DFT results

Nb2Se (niobium selenide) (space group No. 129), isolated sheet, 3-layer stack by r2SCAN-L -> D(E) averaged from about 0.2 eV below to about 0.2 eV above E_F 0.617 states/eV per atom
Zr2TiC2 (zirconium titanium carbide) (space group No. 12), (010)-oriented surface, 9.3 Å thick film by r2SCAN+SOC -> D(E) averaged from about 0.2 eV below to about 0.2 eV above E_F 0.401 states/eV per atom